Simulation summary

When the reaction Ru(cymene)(chd)* → Ru(chd)* + cymene* on Ru(0001) precovered with 5.7 NH per nm² (1.59 nm² cell, chd: 1,3-cyclohexadiene, cymene: p-cymene) is calculated with harmonic transition-state theory on RPBE//rev-vdW-DF2 (remark: the path may rise further; any barrier to entering the layer is left out; only an estimate, as no saddle converged; may be too fast, as any rise to the separated fragments isn't counted), the log10 of the reaction probability per collision from the gas (300 °C, if the layer doesn't block it) is -28.3.